Simulation summary

Task: estimate the r2SCAN+D3(BJ) result for C replacing N (site 3 of 4) in α-germanium nitride (1 of 16 replaced).
Answer: total spin moment per cell 1 Bohr magnetons and maximum site-projected spin moment 0.469 Bohr magnetons

Q: What does DFT (PBE) give for a neutral P vacancy (next to 2 Al and 2 Ga) in AlGa4P5 (Imm2, #44) (cell size N_atoms = 30) (remark: doubtful: the moment doesn't fit the electron count, so bands are partly filled on this k-mesh)?
A: The total spin moment per cell is 0.551 Bohr magnetons and the maximum site-projected spin moment is 0.044 Bohr magnetons.

Task: estimate the DFT-LDA result for C substituting for N (next to 3 Ge and 1 Mg) in MgGeN2 (R3m) (1 in 14) (remark: doubtful: the moment doesn't fit the electron count, so bands are partly filled on this k-mesh).
Answer: total spin moment per cell 0.785 Bohr magnetons and maximum site-projected spin moment 0.120 Bohr magnetons

Task: estimate the DFT (PBE) result for neutral Cd on the Te site in cadmium telluride (cell size N_atoms = 32) (remark: doubtful: the moment doesn't fit the electron count, so bands are partly filled on this k-mesh).
Answer: total spin moment per cell 0.667 Bohr magnetons and maximum site-projected spin moment 0.045 Bohr magnetons